DFT results

B1 SrO with 1 substitutional Mg on the Sr sublattice per 16-formula-unit supercell, stress-free, space group R3m, pseudocubic axes a ≤ b ≤ c | DFT (LDA) (remark: not checked against measurements; includes local shifts around the defects) | mean polar displacement of Sr along a 0.024 Å | mean polar displacement of Sr along b 0.024 Å | mean polar displacement of Sr along c 0.024 Å | ionic polarization from formal charges 6.3 μC/cm²